HSEsol run on BeZnS2, (010) film, about 7 Å thick ({110} on the underlying cubic axes), with Se for the outermost S finished: calculated bandgap energy = 3.66 eV
HISS run on Nb₂WCrC₂ (space group P4mm, tetragonal), (110) surface, t_film = 6.7 Å finished: calculated bandgap energy = 0.00 eV
HISS run on MnSbTe (space group P3m1), sheet, 3 layers finished: calculated bandgap energy = 0.00 eV
DFT-HSE06 run on SrAuZn₃ (space group I4mm, tetragonal), (100) surface, t_film = 4.3 Å finished: calculated bandgap energy = 0.00 eV
DFT-r2SCAN run on Ba₄Si₂Te₇S (space group Pm, monoclinic) finished: calculated bandgap energy = 1.80 eV
DFT-HSE06 run on LiMoOsAl (space group F-43m) finished: calculated bandgap energy = 0.00 eV
DFT (LDA) run on In₃Ga₂P₄Sb (space group R3m, rhombohedral) finished: calculated bandgap energy = 0.00 eV
DFT-r2SCAN run on Pd₂As₃N (space group P2₁, monoclinic) finished: calculated bandgap energy = 0.00 eV
DFT-PBEsol run on YRu2GeSi, (100) film, about 8 Å thick, with Co for the outermost Ru finished: calculated bandgap energy = 0.00 eV
HSE06+D3 run on ordered Bi₂S₀.₅Se₂.₅ (space group Cm, monoclinic) finished: calculated bandgap energy = 1.04 eV
PBEsol+SOC run on MoFe4 (space group I4/mmm), (001) surface, 14.5 Å film finished: calculated bandgap energy = 0.00 eV
DFT-HSE06 run on TaRh₂ (space group Pnma, orthorhombic), (001) surface, t_film = 4.1 Å finished: calculated bandgap energy = 0.00 eV